Within HSE06, LaY3In4O12 [#6] is found to have a computed bandgap energy of 4.28 eV. Within rVV10, AlGa3Se4F4 [P3m1] is found to have a second-order elastic constant C13 of 16.72 GPa, a second-order elastic constant C33 of 38.40 GPa, a second-order elastic constant C44 of 10.94 GPa and an isotropic Poisson ratio (VRH) of 0.277. Rb2SeI4 [#139] (in the unit cell of K2SeI4) was studied in r²SCAN, where its mean nearest-neighbour distance equals 3.070 Å and its mean distance d_avg of the 8 nearest atoms from the Rb site equals 3.687 Å. NbSb4 [C2/c] was studied in r²SCAN, where its formation energy equals 0.01 eV atom⁻¹. Ba4AlGa3O10 [Fmm2] was studied in GGA-PBEsol (remark: doubtful), where its relative permittivity ε_r (electronic contribution, averaged over directions) equals 4.568 and its long-wavelength index of refraction (isotropic average) equals 2.137. Within r²SCAN, Al7GaC2O8 [#8] is found to have a relative permittivity ε_r (electronic contribution, averaged over directions) of 3.213 and a long-wavelength index of refraction (isotropic average) of 1.792. Rb2SnHg2Te4 [#12] was studied in HSE06, where its formation energy equals -0.60 eV atom⁻¹. Within r2SCAN+D3(BJ)-ATM, Rb2AuCuSe2 [#12] (in the unit cell of Cs2AuCuSe2) (remark: without LO-TO splitting) is found to have a top zone-centre optical mode of 302 cm^-1.